α-Ga$_2$O$_3$ (R-3c) containing 1.3×10²¹ cm⁻³ substitutional Nb on Ga sites (3.12% site fraction), periodic neutral impurities, r2SCAN lattice of the undoped host, spin-orbit coupling neglected; HSE06 on r2SCAN geometries (remark: not checked against measurements); average energy above E$_V$ of the second-lowest minority-spin Nb d-derived level in the CB 7.69 eV; second-lowest minority-spin Nb d conduction-band level, bottom above the VBM 7.63 eV; highest energy of the second-lowest minority-spin niobium d level in the conduction band above the valence-band top 7.73 eV; filling of the second-lowest minority-channel Nb d resonance in the conduction band 0.0 %; fraction on Nb of the second-lowest minority-spin Nb d level in the conduction band 62 %